Q: What does HSE06 hybrid DFT give for a Caᵢ center in Si (charge +1, spin 1/2, about C3v symmetry, nucleus: Si with 4 Si at 2.34 to 2.49 Å and 1 Ca at 2.81 Å, 2.81 Å from the atom with the most spin, mean of 3 alike) (remark: probably depends on the cell's size; the isotropic part lacks core polarization)?
A: The A_iso(²⁹Si) is 3.13 MHz and the ²⁹Si dipolar hyperfine coupling T (A∥ = a_iso + 2T) is -1.10 MHz.

Task: estimate the HSE06 hybrid DFT result for a nearest-neighbor C_Si–V_Si pair in β-Si₃N₄ (charge 0, spin 1, about C1 symmetry, nucleus: Si with 4 N at 1.70 to 1.84 Å, 3.02 Å from the atom with the most spin) (remark: the ground state is unsure; the isotropic part lacks core polarization).
Answer: A_iso(²⁹Si) 5.95 MHz and ²⁹Si dipolar hyperfine coupling T (A∥ = a_iso + 2T) -0.66 MHz

Task: estimate the PBEsol on HSE06 geometries result for a nearest-neighbor Sn_Si–Oᵢ pair in α-quartz SiO₂ (space group P3₂21) (charge +1, spin 1/2, about C1 symmetry, nucleus: Si with 4 O at 1.61 to 1.62 Å, 3.67 Å from the atom with the most spin) (remark: the isotropic part lacks core polarization).
Answer: A_iso(²⁹Si) 0.53 MHz and ²⁹Si dipolar hyperfine coupling T (A∥ = a_iso + 2T) -0.26 MHz

Task: estimate the HSE06 hybrid DFT result for a nearest-neighbor V_Si–Hᵢ pair in 4H-SiC (4H polytype, charge 0, spin 3/2, on the hexagonal site of Si, about C3v symmetry, nucleus: Si with 4 C at 1.85 to 1.89 Å, 1.85 Å from the atom with the most spin, mean of 3 alike) (remark: a state with opposed spins is lower; not HSE06's ground state; the isotropic part lacks core polarization).
Answer: A_iso(²⁹Si) 10.6 MHz and ²⁹Si dipolar hyperfine coupling T (A∥ = a_iso + 2T) 0.13 MHz